compound	space group	theory	result
AuBNi3Y	P6/mmm	r2SCAN meta-GGA	u_rms,∥c(B, 298 K) 0.073 angstrom; rms displacement of B perpendicular to c at 298 K 0.080 angstrom
CdS2Zn	P-4m2	r2SCAN meta-GGA	u_rms,∥c(Cd, 298 K) 0.118 angstrom; rms displacement of Cd perpendicular to c at 298 K 0.123 angstrom; u_rms,∥c(Zn, 298 K) 0.115 angstrom; rms displacement of Zn perpendicular to c at 298 K 0.114 angstrom; u_rms,∥c(S, 298 K) 0.104 angstrom; rms displacement of S perpendicular to c at 298 K 0.104 angstrom
Na4P3	Cmcm	r2SCAN meta-GGA	√⟨u_a²⟩ of Na at 298 K 0.139 angstrom; u_rms(Na) along b at 298 K 0.162 angstrom; u_rms,∥c(Na, 298 K) 0.162 angstrom; √⟨u_a²⟩ of P at 298 K 0.117 angstrom; u_rms(P) along b at 298 K 0.121 angstrom; u_rms,∥c(P, 298 K) 0.110 angstrom
Cs2O8S2	P2_1/c	r2SCAN meta-GGA	√⟨u_a²⟩ of O at 298 K 0.190 angstrom; u_rms(O) along b at 298 K 0.207 angstrom; u_rms,∥c(O, 298 K) 0.188 angstrom
Au2BaP4	Fddd	r2SCAN meta-GGA	√⟨u_a²⟩ of Ba at 298 K 0.134 angstrom; u_rms(Ba) along b at 298 K 0.158 angstrom; u_rms,∥c(Ba, 298 K) 0.133 angstrom; √⟨u_a²⟩ of Au at 298 K 0.113 angstrom; u_rms(Au) along b at 298 K 0.108 angstrom; u_rms,∥c(Au, 298 K) 0.125 angstrom
Cu2HfTe2Se	C2/m	r2SCAN meta-GGA	√⟨u_a²⟩ of Cu at 298 K 0.118 angstrom; u_rms(Cu) along b at 298 K 0.118 angstrom; u_rms,∥c(Cu, 298 K) 0.111 angstrom; √⟨u_a²⟩ of Hf at 298 K 0.085 angstrom; u_rms(Hf) along b at 298 K 0.090 angstrom; u_rms,∥c(Hf, 298 K) 0.087 angstrom
Ag2F7Sn	C2/c	r2SCAN meta-GGA	√⟨u_a²⟩ of Ag at 298 K 0.105 angstrom; u_rms(Ag) along b at 298 K 0.095 angstrom; u_rms,∥c(Ag, 298 K) 0.155 angstrom; √⟨u_a²⟩ of Sn at 298 K 0.090 angstrom; u_rms(Sn) along b at 298 K 0.091 angstrom; u_rms,∥c(Sn, 298 K) 0.113 angstrom
triplite FMn2O4P	-	r²SCAN+U	√⟨u_a²⟩ of O at 298 K 0.102 angstrom; u_rms(O) along b at 298 K 0.096 angstrom; u_rms,∥c(O, 298 K) 0.096 angstrom; √⟨u_a²⟩ of F at 298 K 0.095 angstrom; u_rms(F) along b at 298 K 0.146 angstrom; u_rms,∥c(F, 298 K) 0.132 angstrom
Ba4C4F2MgN8	P2_1/c	r2SCAN meta-GGA	√⟨u_a²⟩ of F at 298 K 0.115 angstrom; u_rms(F) along b at 298 K 0.111 angstrom; u_rms,∥c(F, 298 K) 0.112 angstrom
CoNbO8Sr4	Cmmm	r²SCAN+U	√⟨u_a²⟩ of Sr at 298 K 0.081 angstrom; u_rms(Sr) along b at 298 K 0.067 angstrom; u_rms,∥c(Sr, 298 K) 0.080 angstrom; √⟨u_a²⟩ of Co at 298 K 0.049 angstrom; u_rms(Co) along b at 298 K 0.059 angstrom; u_rms,∥c(Co, 298 K) 0.049 angstrom
AgO4Ru	I4_1/a	r2SCAN meta-GGA	u_rms,∥c(Ag, 298 K) 0.139 angstrom; rms displacement of Ag perpendicular to c at 298 K 0.119 angstrom; u_rms,∥c(Ru, 298 K) 0.120 angstrom; rms displacement of Ru perpendicular to c at 298 K 0.095 angstrom; u_rms,∥c(O, 298 K) 0.134 angstrom; rms displacement of O perpendicular to c at 298 K 0.122 angstrom
CuHg2AlSe4	I-4	r²SCAN+rVV10	u_rms,∥c(Se, 298 K) 0.122 angstrom; rms displacement of Se perpendicular to c at 298 K 0.117 angstrom
O7SbSm3	Cmcm	r2SCAN meta-GGA	√⟨u_a²⟩ of O at 298 K 0.094 angstrom; u_rms(O) along b at 298 K 0.083 angstrom; u_rms,∥c(O, 298 K) 0.075 angstrom
AgLaSe3Sn	P2_1/m	r²SCAN+rVV10	√⟨u_a²⟩ of Sn at 298 K 0.131 angstrom; u_rms(Sn) along b at 298 K 0.119 angstrom; u_rms,∥c(Sn, 298 K) 0.137 angstrom; √⟨u_a²⟩ of Se at 298 K 0.113 angstrom; u_rms(Se) along b at 298 K 0.100 angstrom; u_rms,∥c(Se, 298 K) 0.108 angstrom
ThGeO4	I41/a	r2SCAN meta-GGA	u_rms,∥c(Th, 298 K) 0.058 angstrom; rms displacement of Th perpendicular to c at 298 K 0.062 angstrom; u_rms,∥c(Ge, 298 K) 0.066 angstrom; rms displacement of Ge perpendicular to c at 298 K 0.056 angstrom; u_rms,∥c(O, 298 K) 0.082 angstrom; rms displacement of O perpendicular to c at 298 K 0.080 angstrom
Al2Cl8Eu	P2/c	r²SCAN+rVV10	√⟨u_a²⟩ of Cl at 298 K 0.189 angstrom; u_rms(Cl) along b at 298 K 0.160 angstrom; u_rms,∥c(Cl, 298 K) 0.190 angstrom
CuLiSe4Tl2	I-4	r²SCAN+rVV10	u_rms,∥c(Li, 298 K) 0.154 angstrom; rms displacement of Li perpendicular to c at 298 K 0.157 angstrom; u_rms,∥c(Tl, 298 K) 0.136 angstrom; rms displacement of Tl perpendicular to c at 298 K 0.138 angstrom; u_rms,∥c(Cu, 298 K) 0.145 angstrom; rms displacement of Cu perpendicular to c at 298 K 0.146 angstrom
Ba7Al(BO3)6	R-3	r2SCAN meta-GGA	u_rms,∥c(O, 298 K) 0.104 angstrom; rms displacement of O perpendicular to c at 298 K 0.110 angstrom
β-N2SZr2	-	r2SCAN meta-GGA	u_rms,∥c(Zr, 298 K) 0.059 angstrom; rms displacement of Zr perpendicular to c at 298 K 0.056 angstrom; u_rms,∥c(N, 298 K) 0.067 angstrom; rms displacement of N perpendicular to c at 298 K 0.066 angstrom; u_rms,∥c(S, 298 K) 0.069 angstrom; rms displacement of S perpendicular to c at 298 K 0.070 angstrom
Ca3O6Te	R-3	r2SCAN meta-GGA	u_rms,∥c(Ca, 298 K) 0.079 angstrom; rms displacement of Ca perpendicular to c at 298 K 0.073 angstrom; u_rms,∥c(Te, 298 K) 0.061 angstrom; rms displacement of Te perpendicular to c at 298 K 0.057 angstrom; u_rms,∥c(O, 298 K) 0.085 angstrom; rms displacement of O perpendicular to c at 298 K 0.081 angstrom
Ca3V2Si3O12	P-1	r²SCAN+U	√⟨u_a²⟩ of Ca at 298 K 0.074 angstrom; u_rms(Ca) along b at 298 K 0.074 angstrom; u_rms,∥c(Ca, 298 K) 0.074 angstrom; √⟨u_a²⟩ of V at 298 K 0.058 angstrom; u_rms(V) along b at 298 K 0.057 angstrom; u_rms,∥c(V, 298 K) 0.057 angstrom
perovskite IrO3Sr	Pnma	r2SCAN meta-GGA	√⟨u_a²⟩ of Sr at 298 K 0.088 angstrom; u_rms(Sr) along b at 298 K 0.079 angstrom; u_rms,∥c(Sr, 298 K) 0.084 angstrom; √⟨u_a²⟩ of Ir at 298 K 0.056 angstrom; u_rms(Ir) along b at 298 K 0.054 angstrom; u_rms,∥c(Ir, 298 K) 0.056 angstrom
Dy3GaS6	Cmc2_1	r2SCAN meta-GGA	√⟨u_a²⟩ of S at 298 K 0.089 angstrom; u_rms(S) along b at 298 K 0.091 angstrom; u_rms,∥c(S, 298 K) 0.089 angstrom
O6SbScZn2	R3	r2SCAN meta-GGA	u_rms,∥c(O, 298 K) 0.084 angstrom; rms displacement of O perpendicular to c at 298 K 0.074 angstrom